{"compound": "cubic ordered Cd0.5Zn0.5Al2O4", "space_group": "#216", "system": "wavelength: 213, thickness: 1000, diameter: 30, bias: 2, gap: HSE06, bands: semilocal", "method": "HSE06, with r2SCAN's spin-orbit correction", "calculated band gap energy Eg of the photodiode material [eV]": 5.05}
{"compound": "rhombohedral SrBeSiO(BO3)2", "space_group": "#146", "method": "r²SCAN", "ΔHf [eV/atom]": -2.87}
{"compound": "rhombohedral Mg3B5C", "space_group": "#155", "method": "r²SCAN", "total magnetic moment per atom [μ_B/atom]": 0.00}
{"compound": "BaMnF6", "space_group": "R-3m", "method": "r²SCAN", "remark": "the magnetic order is undecided", "largest site-resolved magnetic moment [Bohr magnetons]": 2.43, "saturation magnetic polarisation Js [T]": 0.00, "energy gain of the FM state over the most stable alternative spin configuration [meV per magnetic atom]": 0.0}
{"compound": "KTeO3", "space_group": "I4", "system": "(114) surface", "method": "r²SCAN", "surface energy σ [J/m²]": 0.36}
{"compound": "Ba3Y4O9", "space_group": "P6322", "method": "r²SCAN", "r2SCAN electronic dielectric constant": 3.89}
{"compound": "tetragonal Cd2Ga4SiP4S4", "space_group": "#81", "method": "r²SCAN", "calculated minimum direct energy gap [eV]": 1.74}
{"compound": "tetragonal CsIn2SbAs", "space_group": "#107", "method": "r²SCAN", "bulk elastic modulus [GPa]": 20}
{"compound": "cubic ScRu3B", "space_group": "#221", "method": "r2SCAN, with independent particles", "extinction coefficient k of the film at 365 nm": 3.39, "real part of the film's complex refractive index at 365 nm": 3.37}
{"compound": "SrHf2O2N2", "space_group": "R-3m", "method": "rev-vdW-DF2", "ΔHf [eV/atom]": -2.54}
{"compound": "cubic MgMo2O7", "space_group": "#205", "system": "window: 700 1400", "method": "r²SCAN", "Raman shift of the strongest line from 700 to 1400 cm⁻¹ [1/cm]": 1015, "scattering efficiency S of the strongest band at Raman shifts from 700 to 1400 cm⁻¹ [10⁻⁹ per cm and steradian]": 223.1, "total Raman efficiency S_tot in the 700–1400 cm⁻¹ window without LO lines [10⁻⁹ per cm and steradian]": 286.4, "area of the dominant Raman band in the 700–1400 cm⁻¹ window normalised to the whole-spectrum area [%]": 39, "maximum zone-center phonon frequency without the nonanalytic correction [1/cm]": 1015}
{"compound": "orthorhombic Ga2AlAs3", "space_group": "#44", "method": "HSEsol", "ΔHf [eV/atom]": -0.50}